GFN1-xTB (tight binding) gives Sn$_3$Si$_5$ (space group #215) (-2.4% uniaxial strain along [111]) a strain energy of 3.826 meV atom⁻¹ and a uniaxial stress (tension positive) of -1.999 GPa.

PBEsol predicts that CuPt-ordered In2SbAs (space group R3m) (-2.4% biaxial strain in the (0001) plane) has a strain energy of 11.46 meV atom⁻¹ and a ⟨σ$_∥$⟩ (tension positive) of -2.512 GPa.

r²SCAN gives CdZn4S5 (space group R3m) (+2.4% biaxial strain in the (0001) plane) a strain energy of 9.458 meV atom⁻¹ and a ⟨σ$_∥$⟩ (tension positive) of 3.074 GPa.

PET-OMat-S (machine-learned potential) predicts that SnGeSi$_4$ (space group #44) (-2.25% biaxial strain in the (001) plane) has a strain energy of 9.551 meV atom⁻¹ and a ⟨σ$_∥$⟩ (tension positive) of -2.995 GPa.

PBEsol gives SiGe$_3$ (space group #156) (+3% biaxial strain in the (0001) plane) a strain energy of 20.52 meV atom⁻¹ and a ⟨σ$_∥$⟩ (tension positive) of 4.736 GPa.

PET-MAD-S 1.6 (machine-learned potential) predicts that Ti2VCN2 (space group P-3m1) (-0.8% uniaxial strain along [0001]) has a strain energy of 0.637 meV atom⁻¹ and a uniaxial stress (tension positive) of -2.713 GPa.

MACE-MPA-0 (machine-learned potential) predicts that Co$_{10}$B$_4$CTe (space group #97) (-3% biaxial strain in the (001) plane, other dimensions held) has a strain energy of 31.24 meV atom⁻¹ and a ⟨σ$_∥$⟩ (tension positive) of -19.63 GPa.

PBEsol gives Y$_2$SiWO$_8$ (space group #82) (+1% uniaxial strain along [001]) a strain energy of 0.609 meV atom⁻¹ and a uniaxial stress (tension positive) of 1.944 GPa.

PET-OMat-S (machine-learned potential) gives LiAlS2 (space group P3m1) (+3% biaxial strain in the (0001) plane) a strain energy of 12.10 meV atom⁻¹ and a ⟨σ$_∥$⟩ (tension positive) of 3.063 GPa.

SevenNet-l3i5 (machine-learned potential) gives CoPdGe$_2$ (space group #4) (-1% biaxial strain in the (001) plane) a strain energy of 0.533 meV atom⁻¹ and a ⟨σ$_∥$⟩ (tension positive) of -0.633 GPa.

MACE-MPA-0+D3(BJ) (machine-learned potential) gives germanium difluoride (space group #62) (+1.5% biaxial strain in the (001) plane) a strain energy of 0.756 meV atom⁻¹ and a ⟨σ$_∥$⟩ (tension positive) of 0.453 GPa.

PBE gives Ba$_3$In$_2$O$_6$ (space group #139) (+1.2% uniaxial strain along [001]) a strain energy of 0.921 meV atom⁻¹ and a uniaxial stress (tension positive) of 1.357 GPa.

MACE-MPA-0 (machine-learned potential) gives Fe4Co3Ni (space group P4/mmm) (+1.5% uniaxial strain along [110]) a strain energy of 0.946 meV atom⁻¹ and a uniaxial stress (tension positive) of 1.693 GPa.

MACE-MPA-0 (machine-learned potential) predicts that perovskite potassium tantalate (+2.4% biaxial strain in the (111) plane, other dimensions held) has a strain energy of 18.43 meV atom⁻¹ and a ⟨σ$_∥$⟩ (tension positive) of 8.984 GPa.

LDA gives Au$_4$InBi (space group #146) (+3% uniaxial strain along [0001], other dimensions held) (remark: doubtful) a strain energy of 8.500 meV atom⁻¹.

MACE-MPA-0 (machine-learned potential) predicts that Sn$_3$SiGe$_4$ (space group #215) (+2.4% biaxial strain in the (001) plane) has a strain energy of 5.592 meV atom⁻¹ and a ⟨σ$_∥$⟩ (tension positive) of 1.353 GPa.